Calculated properties

Crystal & Space group & Case & Method & Remark & Result \\
\hline
clean Mo(110) & - & C atom (bonded to 2 H and O, and to 2 Mo of the surface) of intact adsorbed HCHO, 0.89 nm⁻² coverage & RPBE ΔSCF on r2SCAN+rVV10 geometries & - & E_B(C 1s) (E_F = 0, calibrated to one experimental line) 285.28 eV \\
a-InGaZnO (In:Ga:Zn = 1:3:6) & - & O atom (bonded to 1 In, 1 Ga and 1 Zn at 1.82 to 2.03 Å), quenched structure 7, no defects & LAK on r2SCAN geometries & such values missed their lab check; a learned potential made the glass & ¹⁷O QCC (C_Q) 4.31 MHz \\
Ru & P6₃/mmc & random substitution of ruthenium by chlorine, N_defects/N_sites = 3.1/100 & r2SCAN on PBEsol geometries & - & approximate relative contribution of ruthenium to the PDOS at E_F 99 %; approximate relative contribution of chlorine to the PDOS at E_F 1 % \\
Ga3AlP4 & P-43m & interstitial B, an ordered alloy & r2SCAN with HSE06 band edges & a lower state may be missing; a charge may not be stable; a further charge may be stable & highest stable charge state 3 e \\